First-principles data

## molybdenum (Im$\bar{3}$m, No. 229), interstitial-interstitial C–H complex, 108-site supercell, pair separation 3.58 Å, 1 common host neighbor, C coordinated by 6 Mo and H by 4 Mo
RPBE on rescaled r2SCAN geometries results
remark: not checked against measurements; the interaction reaches far, so further shells and periodic images may matter
binding energy (positive for attraction): 0.083 eV